Simulation summary

formula	space group	case	theory	remark	formation energy E_f [eV]
BaPt2CuGa4 intermetallic	R-3m	O(i)^0 center, relative to the pure elements, supercell of 32 atoms	DFT-PBEsol	-	-3.48
Ag5Hg4P8Cl5	C2/m	neutral Cu interstitial, 44-atom cell, from the pure elements	SevenNet-l3i5 (machine-learned potential)	-	0.34
Ge2Bi3SbTe8	P1	Te(Bi)^0 center (site 1 of 3), relative to the pure elements, supercell of 28 atoms	PET-MAD-S 1.6 (machine-learned potential)	doubtful: it includes the strain energy of another functional's geometry	1.34
ZrGaAl intermetallic	Pnma	Zr(Ga)^0 center, relative to the pure elements, supercell of 24 atoms	SevenNet-l3i5 (machine-learned potential)	-	2.21
calcium cobalt nickel arsenide Ca2CoNi3As4	P-4m2	Co(As)^0 center (site 1 of 3), relative to the pure elements, supercell of 30 atoms	DFT-PBEsol	-	1.40
Ga4In2As5Sb	C2	v(Ga)^0 center (next to 3 As and 1 Sb), relative to the pure elements, supercell of 24 atoms	DFT-PBEsol	doubtful: it relaxed to a cell whose proportions differ from the given one's by over 8%	2.26
titanium manganese selenide Ti4MnSe8	I-4m2	v(Ti)^0 center, relative to the pure elements, supercell of 26 atoms	DFT-PBEsol	-	3.48
Au2Ag3 intermetallic	C2/m	B(i)^0 center, 30-atom simulation cell, Ag-rich chemical potentials	DFT-PBEsol	-	1.86
scandium nickel phosphide ScNi6P4	P-6m2	Ni(P)^0 center (9-fold site), relative to the pure elements, supercell of 33 atoms	DFT-HSE06	doubtful: it includes the strain energy of another functional's geometry	1.97
strontium platinum zinc germanide Sr2PtZn3Ge4	P-4m2	v(Ge)^0 center (site 1 of 3), relative to the pure elements, supercell of 30 atoms	DFT-HSE06	doubtful: it includes the strain energy of another functional's geometry	0.24
Hf2TaGe6	C222	neutral Hf vacancy, 36-atom cell, from the pure elements	DFT-HSE06	doubtful: it includes the strain energy of another functional's geometry	3.82
In3Ga2AlAs6	Pm	neutral Ga interstitial, 24-atom cell, from the pure elements	PET-OMAD-S (machine-learned potential)	-	1.75